Task: estimate the r2SCAN meta-GGA result for Mg<sub>5</sub>Ta<sub>3</sub>N<sub>8</sub> (magnesium tantalum nitride) in R-3m.
Answer: field gradient Vzz (Ta) 11.5 ×10²¹ V/m², field gradient's asymmetry (Ta) 0.05, quadrupole coupling size (Ta) 878 MHz and highest NQR line (Ta) 188 MHz